Computed values

Calculations on KGaF$_{4}$ [#119] with LDA yield an orientationally averaged effective hole mass (harmonic average) of 3.293 m₀.

With r²SCAN, we obtain for Cd2HgF6 [P-3m1] (+1.5% biaxial strain in the (0001) plane) (remark: doubtful) an orientationally averaged effective hole mass (harmonic average) of 3.076 m₀.

With r²SCAN, we obtain for Sr$_{2}$MnO$_{4}$ [#139] (uniaxial strain ε = -1% along [110]) an orientationally averaged effective hole mass (harmonic average) of 2.179 m₀, a largest single-site spin moment (m$_{max}$) of 2.725 μB, an E(ε) − E(0) of 1.075 meV per atom and a uniaxial stress (+ tensile, − compressive) of -2.476 GPa. Experiment gives unstrained Sr2MnO4 (K2NiF4 type, I4/mmm) an ordered moment of 2.42 μB (for Mn, along c, neutron diffraction).

With PBE+D3(BJ), we obtain for W$_{2}$Mo$_{2}$S$_{5}$Se$_{3}$ [#6] (uniaxial strain ε = +1.2% along [100]) an orientationally averaged effective hole mass (harmonic average) of 0.759 m₀, an E(ε) − E(0) of 1.608 meV per atom and a uniaxial stress (+ tensile, − compressive) of 2.425 GPa.

Calculations on wurtzite CdS [#186] (-1.2% (11-20) biaxial strain) with PBEsol yield an orientationally averaged effective hole mass (harmonic average) of 0.333 m₀, an E(ε) − E(0) of 1.985 meV per atom and a half-trace of the in-plane stress tensor (compression negative) of -0.924 GPa. In experiments on unstrained CdS (wurtzite, P63mc), the hole mass is 0.8 m_e.

With LAK, we obtain for alpha-quartz SiO$_{2}$ [#154] (ε$_{biax}$ = +1% in the (0001) plane, all other strains zero) (remark: doubtful) an orientationally averaged effective hole mass (harmonic average) of 3.266 m₀.

With LDA, we obtain for MgGeO$_{2}$ [#99] (remark: doubtful) an orientationally averaged effective hole mass (harmonic average) of 1.545 m₀.

With PBE, we obtain for ScAlN2 [R-3m] (-1% biaxial strain in the (11-20) plane) an orientationally averaged effective hole mass (harmonic average) of 0.479 m₀, an E(ε) − E(0) of 3.356 meV per atom and a half-trace of the in-plane stress tensor (compression negative) of -5.258 GPa.

With PBEsol, we obtain for CdZnSc4O8 [F-43m] (remark: doubtful) an orientationally averaged effective hole mass (harmonic average) of 0.912 m₀.

Calculations on InGaO$_{3}$ [#161] (+3% (11-20) biaxial strain) with GLLB-SC (remark: doubtful) yield an orientationally averaged effective hole mass (harmonic average) of 4.380 m₀.

Calculations on CsLaMoO$_{5}$ [#129] with PBEsol yield an orientationally averaged effective hole mass (harmonic average) of 2.796 m₀, a shear modulus (VRH average) of 10.36 GPa, a Young's modulus (Voigt–Reuss–Hill average) of 28.46 GPa, a single-crystal elastic constant C11 of 102.4 GPa and a single-crystal elastic constant C12 of 39.58 GPa.

Calculations on Ge$_{2}$SiN$_{4}$ [#9] (uniaxial strain ε = -1% along [010]) with LDA (remark: doubtful) yield an orientationally averaged effective hole mass (harmonic average) of 1.369 m₀.

With vdW-DF-cx, we obtain for ZrWO5 [Pmn21] an orientationally averaged effective hole mass (harmonic average) of 2.626 m₀.

Calculations on SiGe [#156] (strained +0.75% in shear between [1-100] and [0001]) with LDA (remark: doubtful: the gap is so narrow that the bands may be inverted) yield an orientationally averaged effective hole mass (harmonic average) of 0.141 m₀.

With PBE, we obtain for Ba$_{2}$TiSnO$_{6}$ [#123] (+4.5% strain along the [110] axis, no transverse cell relaxation) (remark: doubtful) an orientationally averaged effective hole mass (harmonic average) of 1.200 m₀.

Calculations on LiInSnO$_{4}$ [#26] with r²SCAN (remark: doubtful) yield an orientationally averaged effective hole mass (harmonic average) of 2.976 m₀.

With r²SCAN, we obtain for ScInGa$_{2}$O$_{6}$ [#146] (ε$_{biax}$ = +1.5% in the (0001) plane, all other strains zero) (remark: doubtful) an orientationally averaged effective hole mass (harmonic average) of 2.157 m₀.

With PBEsol, we obtain for K$_{2}$ClBr [#12] (strained +6.75% in shear between [100] and [010]) an orientationally averaged effective hole mass (harmonic average) of 1.521 m₀, an E(ε) − E(0) of 7.097 meV per atom and a tangential stress of 1.033 GPa.

With PBE+D4, we obtain for a 2D sheet of AlPN$_{2}$ (in-plane strain: +1.6%, biaxial) (remark: doubtful) an orientationally averaged effective hole mass (harmonic average) of 1.438 m₀.

Calculations on Pb$_{3}$F$_{5}$I [#36] (strained +1.2% in shear between [010] and [100]) with r²SCAN yield an orientationally averaged effective hole mass (harmonic average) of 1.611 m₀, an E(ε) − E(0) of -0.010 meV per atom and a tangential stress of 0.030 GPa.

With GFN1-xTB (tight binding), we obtain for GeSi$_{2}$N$_{4}$ [#6] (at 6 GPa) an orientationally averaged effective hole mass (harmonic average) of 2.036 m₀.

Calculations on Mo$_{2}$SeTe$_{3}$ [#156] with PBE+D2 yield an orientationally averaged effective hole mass (harmonic average) of 1.440 m₀.

With PBEsol, we obtain for In$_{4}$GaP$_{5}$ [#44] (uniaxial strain ε = -3.6% along [001]) an orientationally averaged effective hole mass (harmonic average) of 0.139 m₀, an E(ε) − E(0) of 5.976 meV per atom and a uniaxial stress (+ tensile, − compressive) of -2.077 GPa.

Calculations on YSc2InN4 [R3m] (-3.6% biaxial strain in the (0001) plane) with r²SCAN yield an orientationally averaged effective hole mass (harmonic average) of 0.418 m₀.